orthorhombic TbDyAg$_{2}$S$_{4}$ (Cmm2, orthorhombic)
functional: DFT-r2SCAN
c-axis hole effective mass: 0.71 m_e
hole eff. mass (b direction): 0.74 m_e
effective hole mass parallel to a: 0.74 m_e

orthorhombic Y$_{2}$FeC$_{4}$ (Ibam, orthorhombic)
functional: DFT-r2SCAN
mean Bader effective charge Q$_{B}$ of Y: 1.90 e
mean Bader effective charge Q$_{B}$ of Fe: 0.61 e
mean Bader effective charge Q$_{B}$ of C: -1.10 e

monoclinic CaP$_{7}$ (P2$_{1}$/c, monoclinic)
functional: DFT-r2SCAN
average Bader volume of Ca: 14.2 Å3
average Bader volume of P: 21.5 Å3

triclinic KRhAs$_{2}$O$_{7}$ (P$\bar{1}$, triclinic)
functional: DFT-r2SCAN
energy separation ΔE to the next valence band: 0.07 eV

PbGa2Se2S2 (Cccm)
functional: r2SCAN shifted to the HSE06 gap with spin–orbit coupling
long-wavelength index of refraction: 2.78
high-frequency dielectric constant ε$_{∞}$: 7.72
index of refraction at 589 nm: 3.10
birefringence in the long-wavelength limit: 0.065
optical anisotropy Δn (589 nm): 0.148
photon energy at which the direct absorption coefficient reaches 1 μm⁻¹: 2.64 eV

tetragonal Ti$_{2}$CO (I4$_{1}$/amd, tetragonal)
functional: DFT-r2SCAN
imaginary part of the dielectric constant due to interband transitions at 0.5 eV: 21
imaginary part of the dielectric constant due to interband transitions at 0.75 eV: 27
imaginary part of the dielectric constant due to interband transitions at 1 eV: 21
imaginary part of the dielectric constant due to interband transitions at 1.25 eV: 17
imaginary part of the dielectric constant due to interband transitions at 1.5 eV: 13
imaginary part of the dielectric constant due to interband transitions at 2 eV: 9.0

orthorhombic La$_{6}$ScMg$_{5}$ (Cmmm, orthorhombic)
functional: DFT-r2SCAN
Fermi-level density of states: 1.03 per eV per atom

tetragonal LaNi$_{2}$Cu$_{4}$ (I4/mmm, tetragonal)
functional: DFT-r2SCAN
imaginary part of the dielectric constant due to interband transitions at 0.5 eV: 67
imaginary part of the dielectric constant due to interband transitions at 0.75 eV: 67
imaginary part of the dielectric constant due to interband transitions at 1 eV: 48
imaginary part of the dielectric constant due to interband transitions at 1.25 eV: 32
imaginary part of the dielectric constant due to interband transitions at 1.5 eV: 24
imaginary part of the dielectric constant due to interband transitions at 2 eV: 17

tetragonal Ba$_{2}$MgPd$_{4}$In$_{3}$ (P$\bar{4}$m2, tetragonal)
functional: DFT-r2SCAN
small-sphere absorption in water over the 400–700 nm range: 33 μm²/μm³
small-sphere absorption in water over the 700–1350 nm range: 5.1 μm²/μm³

rhombohedral Li$_{3}$SbSe$_{3}$ (R3c, rhombohedral)
functional: DFT-r2SCAN
electron DOS effective mass: 1.5 m_e
electron effective density of states (Nc) at 300 K: 4.6e+19 cm^-3
gap to the next-higher conduction band: 0.16 eV
m$_{h}$: 1.5 m_e
m*$_{DOS}$,h: 5.1 m_e
N$_{v}$ at 300 K: 2.9e+20 cm^-3

rhombohedral Sc$_{4}$Zn$_{3}$Si (R$\bar{3}$m, rhombohedral)
functional: DFT-r2SCAN
d$_{NN}$(Sc–Zn): 2.78 Å
d$_{NN}$(Sc–Si): 2.82 Å

tetragonal CdS (I4/m, tetragonal)
functional: r2SCAN+rVV10
remark: elastically unstable
16 component of the elastic stiffness tensor in Voigt notation: -3.1 GPa

trigonal ordered Mg$_{0.5}$Hg$_{0.5}$Se (P3m1, trigonal)
functional: r2SCAN with spin–orbit coupling
VB split-off energy: 0.33 eV
valence-band spin splitting Δ$_{v}$: 7 meV
valence-band spin-splitting constant: 0.09 eV Å
spin splitting Δ$_{CB}$: 6 meV
SOC-induced spin-splitting parameter α (conduction band): 0.51 eV Å

trigonal Cs$_{3}$Sr$_{2}$CaF$_{9}$ (P$\bar{3}$m1, trigonal)
functional: DFT-r2SCAN
d$_{NN}$(Ca–F): 2.25 Å
d$_{NN}$(Sr–F): 2.38 Å
d$_{NN}$(Cs–F): 3.29 Å

Y2Ga2Sn (Cmmm), 119Sn Mössbauer spectrum
functional: DFT-r2SCAN
isomer shift at Sn nuclei (CaSnO$_{3}$ or SnO$_{2}$ standard): 1.85 mm/s
QS(Sn): -0.90 mm/s
electric field gradient V$_{zz}$ at Sn: 10.2 ×10²¹ V/m²
EFG asymmetry (Sn): 0.63

MgZrSb2 (P-3m1)
functional: r2SCAN+rVV10
mean Bader effective charge Q$_{B}$ of Mg: 1.60 e
mean Bader effective charge Q$_{B}$ of Zr: 1.54 e
mean Bader effective charge Q$_{B}$ of Sb: -1.57 e

K3NaCr2Br9 (P-3m1)
functional: r2SCAN+U+rVV10
potassium 3p occupation number per atom: 6.0
mean energy of the filled potassium 3p states measured from the valence band edge: -13.72 eV
chromium 3d occupation number per atom: 4.6
mean energy of the filled chromium 3d states measured from the valence band edge: -2.88 eV
bromine 4p occupation number per atom: 5.6
mean energy of the filled bromine 4p states measured from the valence band edge: -2.82 eV

monoclinic K$_{2}$SrI$_{2}$Br$_{2}$ (C2/m, monoclinic)
functional: r2SCAN+rVV10
electron DOS effective mass: 1.2 m_e
electron effective density of states (Nc) at 300 K: 3.1e+19 cm^-3
gap to the next-higher conduction band: 0.52 eV
m$_{h}$: 1.4 m_e
m*$_{DOS}$,h: 2.3 m_e
N$_{v}$ at 300 K: 8.6e+19 cm^-3

orthorhombic Sc$_{11}$Ni$_{4}$Al$_{9}$ (Cmmm, orthorhombic)
functional: DFT-r2SCAN
mean Bader effective charge Q$_{B}$ of Sc: 1.39 e
mean Bader effective charge Q$_{B}$ of Ni: -1.79 e
mean Bader effective charge Q$_{B}$ of Al: -0.91 e

orthorhombic Sc$_{2}$NiIn$_{2}$Sn$_{4}$ (Cmmm, orthorhombic)
functional: DFT-r2SCAN
shear modulus G: 39.9 GPa
Young's modulus (Y): 101 GPa
negative ratio of transverse to axial strain: 0.27
density ρ: 7.10 g/cc
bulk modulus B: 72.4 GPa
universal anisotropy index A^U: 0.50

triclinic Bi$_{2}$O(SO$_{4}$)$_{2}$ (P$\bar{1}$, triclinic)
functional: DFT-HSE06
calculated band gap: 5.20 eV

monoclinic C$_{11}$H$_{7}$Cl$_{2}$NS (P2$_{1}$, monoclinic)
functional: r2SCAN+rVV10
11 component of the elastic stiffness tensor in Voigt notation: 23.0 GPa
12 component of the elastic stiffness tensor in Voigt notation: 6.5 GPa
13 component of the elastic stiffness tensor in Voigt notation: 10.1 GPa
22 component of the elastic stiffness tensor in Voigt notation: 14.9 GPa
23 component of the elastic stiffness tensor in Voigt notation: 10.6 GPa
33 component of the elastic stiffness tensor in Voigt notation: 18.8 GPa

tetragonal LaCo$_{2}$Sb$_{2}$ (P4/nmm, tetragonal)
functional: DFT-r2SCAN
average imaginary part of the interband relative permittivity (800–2500 nm): 23

trigonal BaPdPt$_{2}$Si$_{2}$ (P$\bar{3}$m1, trigonal)
functional: DFT-r2SCAN
11 component of the elastic stiffness tensor in Voigt notation: 192 GPa
12 component of the elastic stiffness tensor in Voigt notation: 110 GPa
13 component of the elastic stiffness tensor in Voigt notation: 67.4 GPa
33 component of the elastic stiffness tensor in Voigt notation: 140 GPa
44 component of the elastic stiffness tensor in Voigt notation: 38.2 GPa
14 component of the elastic stiffness tensor in Voigt notation: 14.0 GPa